With PET-OMat-S (machine-learned potential), we obtain for Ti2RuNiGe2 (Pmn2_1) (remark: without LO-TO splitting) an ω_max(Γ) of 295 1/cm. Calculations on the (11-20) surface of Ta4Al2CN (P-3m1) (7.5 Å film) with r²SCAN yield a vacuum work function of 3.78 eV. Calculations on Pt4TiSi3 (Cmm2) with r²SCAN (remark: doubtful: the cells may differ in a second way, such as a distortion that only some of them made, so their differences needn't come from the stated change) yield an average volume per atom of 15.0 Å³ per atom. With PET-MAD-S 1.6 (machine-learned potential), we obtain for ordered LaTa2Si0.5Ge1.5C (I4mm) a formation energy of -0.70 eV atom⁻¹. Calculations on ZrTi2Pd4Sb4 (I-42m) with r²SCAN yield a formation energy of -0.72 eV atom⁻¹. With HSE06, we obtain for manganese(II) selenide (R-3m) (remark: not the ground state) a maximum local spin moment of 4.570 μ_B. With HSE06, we obtain for an indium atom occupying a silicon lattice site in Cr3Si-type trimolybdenum silicide (1 out of 8) (remark: doubtful: it includes the strain energy of another functional's geometry) an energy of substitution of 2.23 eV. With TASK, we obtain for the (001) surface plane of SrGa2Al (Pnma) (film thickness 17.2 Å) a vacuum work function of 3.18 eV. With r²SCAN, we obtain for a neutral Co vacancy (site 1 of 3) in Fe13Co3 (P4/mmm) (32-atom cell) an average outward relaxation of the first-neighbor shell around the defect of -0.083 angstrom and a maximum host-atom displacement of 0.083 angstrom. Calculations on a neutral hydrogen interstitial in Cd2InSbO6 (R3) (30-atom cell, chemical potentials of the pure elements) with BLYP (remark: doubtful: it includes the strain energy of another functional's geometry) yield an energy of formation of 0.60 eV. Calculations on neutral antisite indium on the gallium sublattice in ordered In1.5Ga0.5NAs (Cm) (48-atom supercell) with N12 yield a calculated energy separation between the highest filled and lowest empty states of 0.000 eV. Calculations on the (100) surface plane of LaIrSbO (P4/nmm) (film thickness 8.4 Å) with HSE06 yield a density of states within about 0.2 eV of the Fermi energy of 0.174 states/eV per atom. With r²SCAN, we obtain for Al substituting for Ga (10-fold site) in BaZn2Ga6 (P4/mmm) (1 in 24) (remark: doubtful) a density of states within about 0.4 eV of the Fermi energy of 0.317 states/eV per atom. With r²SCAN, we obtain for Hf2TaFe (Fmmm) a density of states within about 0.4 eV of the Fermi energy of 0.922 states/eV per atom, a spin polarisation in the vicinity of the Fermi level of -3.72 % and a maximum local spin moment of 1.513 μ_B. Calculations on Ca substituting for Mg in Mg2AuAg (Fm-3m) (1 in 16) with MS0 yield a density of states within about 0.4 eV of the Fermi energy of 0.279 states/eV per atom. Calculations on the (11-20) surface plane of CoPbO6At (P312) (film thickness 5.2 Å) with HSE06 yield a calculated VBM–CBM gap of 1.07 eV. Calculations on Ta2VFe (Pm-3m) with TM yield a calculated VBM–CBM gap of 0.00 eV. Calculations on the (100) surface plane of sodium monouranate (Pbam) (film thickness 11.4 Å) with HSE06 yield an IP of 6.71 eV. Calculations on a chlorine atom occupying a sulfur lattice site (site 5 of 7) in ordered Cd0.625Zn0.375S0.875Se0.125 (P3m1) (1 out of 21) with r2SCAN+rVV10 yield an energy of substitution of 1.20 eV. With HISS, we obtain for the (010) surface plane of strontium peroxide (C2/c) (film thickness 5.7 Å) an IP of 4.08 eV. Calculations on LaPt3Au (Imm2) with r²SCAN yield a density of states within about 0.4 eV of the Fermi energy of 0.799 states/eV per atom and a highest zone-center phonon frequency of the computed cell of 191.3 1/cm. Calculations on the (001) surface plane of CsTiTe2 (C2/c) (film thickness 11.8 Å) with PBEsol yield a maximum local spin moment of 0.897 μ_B. Calculations on a phosphorus atom occupying a bismuth lattice site in Pd3AuBi2Sb6 (R-3) (1 out of 8) with r²SCAN yield an energy of substitution of 0.05 eV. Calculations on ordered YCd0.5Zn0.5AsO (P-4m2) with SevenNet-0 (machine-learned potential) yield an average volume per atom of 18.8 Å³ per atom.